First-principles data

ErGa (Cmcm) was studied in r²SCAN, where its ε′(633 nm) equals 2.4 and its imaginary part of the dielectric function at 633 nm equals 15.
Within r²SCAN, Na2AsH (I4mm, No. 107) is found to have a m* of holes parallel to the (001) plane of 1.5 mₑ and a mh* (∥ c) of 1.4 mₑ.